Calculated properties

We ran r2SCAN on the (001) facet of trirutile CuTa2O6 (outermost layer half a layer of CuO2, subsurface TaO2) and found that its outer atoms move out from slab middle (Cu) is -0.36 Å and its outer atoms move out from slab middle (O) is 0.13 Å.

We ran HSE06 on a boron-on-oxygen substitution (BO) in α-Al2O3 (remark: further charges may be stable) and found that its transition level above valence band (0/-1) is 4.93 eV, its transition level below conduction band (0/-1) is 3.16 eV, its transition level above valence band (-1/-2) is 6.19 eV, its transition level below conduction band (-1/-2) is 1.90 eV, its transition level above valence band (-2/-3) is 7.58 eV and its transition level below conduction band (-2/-3) is 0.52 eV.

When the (100) facet of Bi-II (outermost layer Bi, subsurface Bi) is calculated with r²SCAN+rVV10, the surface energy is 0.46 J/m2. In experiments on Bi (phase not stated), the mean surface energy is 0.501 J/m² (509 to 518 K).

When an interstitial hydrogen atom (H_i) in Li3BS3 [Pnma] is calculated with DD-RSH-CAM, the transition level above valence band (+1/-1) is 2.66 eV and the transition level below conduction band (+1/-1) is 2.80 eV.